First-principles data

According to LAK on r2SCAN geometries, an O atom (bonded to 2 Ga and 1 Zn; 2.81 Å from the defect) at interstitial H (charge -1; as H on metal; nearest metals Ga at 1.5 Å, Ga at 2.5 Å, Ga at 2.8 Å, Ga at 3.0 Å and Ga at 3.1 Å) in amorphous Ga-Zn oxide (Ga:Zn = 2:1) (remark: such values missed their lab check; a learned potential made the glass; usually not the lowest form at this charge) has a ¹⁷O QCC (C_Q) of 4.42 MHz. At the LAK on r2SCAN geometries level, an O atom (bonded to 4 Zn; 2.52 Å from the defect) at an O vacancy (charge +2; the missing O was bonded to 1 Ga and 2 Zn; nearest metals Zn at 1.8 Å, Zn at 1.8 Å, Ga at 2.9 Å, Zn at 3.1 Å and Zn at 3.5 Å) in amorphous ternary oxide containing gallium and zinc in a mole ratio of 1 to 5 (remark: such values missed their lab check; a learned potential made the glass) shows a ¹⁷O QCC (C_Q) of 3.64 MHz. According to r2SCAN with semicore states, an O atom (bonded to 3 In at 2.07 to 2.09 Å) in amorphous ternary oxide containing indium and gallium in a mole ratio of 1 to 5 (defect-free, melt-quenched sample 3) (remark: such values missed their lab check; a learned potential made the glass) has a ¹⁷O QCC (C_Q) of 4.35 MHz. According to r2SCAN with semicore states, an O atom (bonded to 1 Ga and 2 Zn at 1.82 to 1.99 Å) (the lower in coupling of 2 such) in amorphous In-Ga-Zn oxide (In:Ga:Zn = 1:3:2) (defect-free, quenched sample 6) (remark: such values missed their lab check; a learned potential made the glass) has a ¹⁷O QCC (C_Q) of 4.15 MHz. According to LAK on r2SCAN geometries, an O atom (bonded to 2 In and 2 Zn; 2.83 Å from the defect) at an O vacancy holding one H (charge -1; as H on metal; the missing O was bonded to 1 Ga and 2 Zn; nearest metals Zn at 1.6 Å, Ga at 1.7 Å, Zn at 2.1 Å, Zn at 3.2 Å and Ga at 3.3 Å) in amorphous In-Ga-Zn oxide (In:Ga:Zn = 1:1:2) (remark: such values missed their lab check; a learned potential made the glass; it may ionize in a larger cell; metals trap two of the electrons, and in HSE06 such forms are almost never as stable as charge +1) has a ¹⁷O QCC (C_Q) of -3.12 MHz. At the LAK on r2SCAN geometries level, an O atom (bonded to 1 In, 2 Ga and 1 Zn; 2.84 Å from the defect) at an O vacancy holding one H (charge -1; as H on metal; the missing O was bonded to 1 In, 1 Ga and 1 Zn; nearest metals In at 1.6 Å, Zn at 1.9 Å, Ga at 2.1 Å, Ga at 3.1 Å and Ga at 3.3 Å) in amorphous indium gallium zinc oxide with an atomic ratio of In:Ga:Zn = 1:2:1 (remark: such values missed their lab check; a learned potential made the glass; it may ionize in a larger cell; metals trap two of the electrons, and in HSE06 such forms are almost never as stable as charge +1; includes a lasting rearrangement of the glass) shows a ¹⁷O QCC (C_Q) of 2.27 MHz. At the HSE06 on r2SCAN geometries level, an O atom (bonded to 1 In and 3 Ga; to 1 In and 2 Ga without the defect; 2.67 Å from the defect) at an O vacancy with one H 6.0 Å away (charge -1; as H on metal; the missing O was bonded to 1 In and 2 Ga; the metals nearest to the vacant site are In at 2.0 Å, Zn at 2.3 Å, Ga at 2.5 Å, Ga at 3.0 Å and In at 3.1 Å) in amorphous In-Ga-Zn oxide (In:Ga:Zn = 2:3:1) (remark: such values missed their lab check; a learned potential made the glass; it may ionize in a larger cell; metals trap two of the electrons, and in HSE06 such forms are almost never as stable as charge +1) shows a ¹⁷O QCC (C_Q) of -2.46 MHz. At the LAK on r2SCAN geometries level, an O atom (bonded to 1 In and 2 Ga; 2.95 Å from the defect) at an O vacancy (charge +2; the missing O was bonded to 3 Ga; nearest metals Ga at 2.4 Å, Ga at 2.7 Å, Ga at 2.9 Å, Ga at 3.3 Å and Ga at 3.5 Å) in amorphous indium gallium zinc oxide with an atomic ratio of In:Ga:Zn = 1:4:1 (remark: such values missed their lab check; a learned potential made the glass) shows a ¹⁷O QCC (C_Q) of 4.80 MHz. According to DFT-r2SCAN, an O atom (bonded to 1 Ga and 2 Zn; 2.87 Å from the defect) at interstitial H (charge -1; as H on metal; nearest metals Zn at 1.7 Å, Ga at 1.8 Å, Ga at 2.7 Å, Zn at 2.8 Å and Zn at 3.0 Å) in amorphous ternary oxide containing gallium and zinc in a mole ratio of 1 to 2 (remark: such values missed their lab check; a learned potential made the glass; usually not the lowest form at this charge; includes a lasting rearrangement of the glass) has a ¹⁷O QCC (C_Q) of 4.22 MHz and an asymmetry parameter of the nuclear quadrupole interaction of 0.54. According to r2SCAN with semicore states, an O atom (bonded to 2 In and 1 Zn at 1.84 to 2.06 Å) in amorphous In-Ga-Zn oxide (In:Ga:Zn = 4:1:1) (defect-free, quenched sample 6) (remark: such values missed their lab check; a learned potential made the glass) has a ¹⁷O QCC (C_Q) of 5.47 MHz. At the DFT-r2SCAN level, an O atom (bonded to 1 In and 3 Zn; 3.19 Å from the defect) at an O vacancy (charge +2; the missing O was bonded to 1 In and 3 Zn; nearest metals Zn at 2.3 Å, Zn at 2.3 Å, Zn at 2.5 Å, In at 2.5 Å and Zn at 3.1 Å) in amorphous ternary oxide containing indium and zinc in a mole ratio of 1 to 3 (remark: such values missed their lab check; a learned potential made the glass; includes a lasting rearrangement of the glass) shows a ¹⁷O QCC (C_Q) of -3.53 MHz and an asymmetry parameter of the nuclear quadrupole interaction of 0.89. At the HSE06 on r2SCAN geometries level, an O atom (bonded to 2 In and 2 Zn; 2.09 Å from the defect) at an O vacancy with one H 3.7 Å away (charge -1; as H on metal; the missing O was bonded to 2 In and 2 Zn; the metals nearest to the vacant site are Zn at 1.8 Å, In at 2.0 Å, Zn at 2.3 Å, In at 2.7 Å and In at 3.4 Å) in amorphous indium gallium zinc oxide with an atomic ratio of In:Ga:Zn = 5:1:6 (remark: such values missed their lab check; a learned potential made the glass; it may ionize in a larger cell; metals trap two of the electrons, and in HSE06 such forms are almost never as stable as charge +1) shows a ¹⁷O QCC (C_Q) of 2.79 MHz. According to LAK on r2SCAN geometries, an O atom (bonded to 3 In; to 3 In and 1 Ga without the defect; 2.39 Å from the defect) at interstitial H (charge +1; as a hydroxyl; nearest metals Ga at 2.5 Å, In at 2.5 Å, In at 2.6 Å, In at 2.6 Å and In at 3.1 Å) in amorphous ternary oxide containing indium and gallium in a mole ratio of 3 to 1 (remark: such values missed their lab check; a learned potential made the glass) has a ¹⁷O QCC (C_Q) of 3.54 MHz. At the DFT-r2SCAN level, an O atom (bonded to 3 Ga; 2.67 Å from the defect) at interstitial H (charge -1; as H on metal; nearest metals Ga at 1.6 Å, Ga at 2.7 Å, Ga at 3.2 Å, Ga at 3.2 Å and Zn at 3.4 Å) in amorphous ternary oxide containing gallium and zinc in a mole ratio of 5 to 1 (remark: such values missed their lab check; a learned potential made the glass; usually not the lowest form at this charge; includes a lasting rearrangement of the glass) shows a ¹⁷O QCC (C_Q) of 5.10 MHz and an asymmetry parameter of the nuclear quadrupole interaction of 0.54. According to DFT-r2SCAN, an O atom (bonded to 2 In and 2 Zn; 3.40 Å from the defect) at interstitial H (charge -1; as H on metal; nearest metals Zn at 1.7 Å, In at 1.9 Å, Zn at 2.6 Å, In at 3.2 Å and In at 3.3 Å) in amorphous In-Ga-Zn oxide (In:Ga:Zn = 5:1:3) (remark: such values missed their lab check; a learned potential made the glass; usually not the lowest form at this charge; includes a lasting rearrangement of the glass) has a ¹⁷O QCC (C_Q) of -2.24 MHz and an asymmetry parameter of the nuclear quadrupole interaction of 0.28. According to LAK on r2SCAN geometries, an O atom (bonded to 4 In at 2.07 to 2.33 Å) in amorphous indium gallium zinc oxide with an atomic ratio of In:Ga:Zn = 10:1:1 (defect-free, melt-quenched sample 6) (remark: such values missed their lab check; a learned potential made the glass) has a ¹⁷O QCC (C_Q) of 1.42 MHz. At the LAK on r2SCAN geometries level, an O atom (bonded to 1 In and 2 Ga; 2.49 Å from the defect) at interstitial H (charge -1; as H on metal; nearest metals In at 1.8 Å, Ga at 2.5 Å, Ga at 2.8 Å, Ga at 2.9 Å and Ga at 3.0 Å) in amorphous ternary oxide containing indium and gallium in a mole ratio of 2 to 1 (remark: such values missed their lab check; a learned potential made the glass; usually not the lowest form at this charge; includes a lasting rearrangement of the glass; the sign means little, as η is near 1) shows a ¹⁷O QCC (C_Q) of 4.44 MHz. According to HSE06 on r2SCAN geometries, an O atom (bonded to 3 In; 3.71 Å from the defect) at interstitial H (charge -1; as a hydroxyl; nearest metals In at 2.4 Å, In at 2.6 Å, In at 2.6 Å, In at 2.9 Å and In at 2.9 Å) in amorphous In2O3 (remark: such values missed their lab check; a learned potential made the glass; it may ionize in a larger cell; metals trap two of the electrons, and in HSE06 such forms are almost never as stable as charge +1; includes a lasting rearrangement of the glass) has a ¹⁷O QCC (C_Q) of 5.62 MHz. According to HSE06 on r2SCAN geometries, an O atom (bonded to 4 Zn; 3.40 Å from the defect) at interstitial H (charge +1; as a hydroxyl; nearest metals Zn at 2.5 Å, Zn at 2.5 Å, Zn at 2.6 Å, Ga at 3.1 Å and In at 3.6 Å) in amorphous indium gallium zinc oxide with an atomic ratio of In:Ga:Zn = 1:3:6 (remark: such values missed their lab check; a learned potential made the glass; includes a lasting rearrangement of the glass) has a ¹⁷O QCC (C_Q) of 1.96 MHz. According to DFT-r2SCAN, an O atom (bonded to 2 In, 1 Ga and 1 Zn; to 1 In, 1 Ga and 1 Zn without the defect; 3.84 Å from the defect) at interstitial H (charge -1; as a hydroxyl; nearest metals Zn at 2.3 Å, Zn at 2.4 Å, In at 3.0 Å, Ga at 3.0 Å and In at 3.0 Å) in a-InGaZnO4 (cooling rate 270 K/ps) (remark: such values missed their lab check; a learned potential made the glass; metals trap two of the electrons, and in HSE06 such forms are almost never as stable as charge +1) has a ¹⁷O QCC (C_Q) of 3.70 MHz and an asymmetry parameter of the nuclear quadrupole interaction of 0.41. According to DFT-r2SCAN, an O atom (bonded to 2 In and 2 Ga; 3.90 Å from the defect) at an O vacancy (charge 0; the missing O was bonded to 3 In; nearest metals In at 1.9 Å, In at 1.9 Å, In at 2.5 Å, In at 3.0 Å and Ga at 3.4 Å) in amorphous indium gallium zinc oxide with an atomic ratio of In:Ga:Zn = 3:2:1 (remark: such values missed their lab check; a learned potential made the glass) has a ¹⁷O QCC (C_Q) of 2.44 MHz and an asymmetry parameter of the nuclear quadrupole interaction of 0.81. At the DFT-r2SCAN level, an O atom (of a hydroxyl; neighbours Ga at 1.86 Å (which has 4 O), Zn at 2.02 Å (4 O); H at 0.986 Å; 0.99 Å from the defect) at interstitial H (charge +1; as a hydroxyl; nearest metals Ga at 2.3 Å, Ga at 2.3 Å, Zn at 2.4 Å, Ga at 2.7 Å and Zn at 3.0 Å) in amorphous ternary oxide containing gallium and zinc in a mole ratio of 1 to 1 (remark: such values missed their lab check; a learned potential made the glass; includes a lasting rearrangement of the glass; the sign means little, as η is near 1) shows a ¹⁷O QCC (C_Q) of 6.04 MHz and an asymmetry parameter of the nuclear quadrupole interaction of 0.82. At the HSE06 on r2SCAN geometries level, an O atom (of a hydroxyl; neighbours Ga at 1.83 Å (which has 4 O), Ga at 2.03 Å (6 O); H at 0.978 Å; 0.98 Å from the defect) at interstitial H (charge -1; as a hydroxyl; nearest metals Ga at 2.3 Å, Ga at 2.5 Å, Ga at 2.7 Å, Ga at 2.8 Å and Ga at 3.0 Å) in amorphous Ga2O3 (remark: such values missed their lab check; a learned potential made the glass; metals trap two of the electrons; includes a lasting rearrangement of the glass) shows a ¹⁷O QCC (C_Q) of 7.56 MHz and an asymmetry parameter of the nuclear quadrupole interaction of 0.58. According to HSE06 on r2SCAN geometries, an O atom (neighbours Zn at 1.94 Å (which has 3 O), Zn at 2.01 Å (4 O), Zn at 2.01 Å (5 O), Zn at 2.04 Å (4 O); 3.33 Å from the defect) at interstitial H (charge -1; as H on metal; nearest metals Zn at 1.7 Å, Zn at 1.7 Å, Zn at 2.6 Å, In at 2.6 Å and In at 3.3 Å) in amorphous In-Zn oxide (In:Zn = 1:5) (remark: such values missed their lab check; a learned potential made the glass; usually not the lowest form at this charge) has a ¹⁷O QCC (C_Q) of 2.69 MHz and an asymmetry parameter of the nuclear quadrupole interaction of 0.51.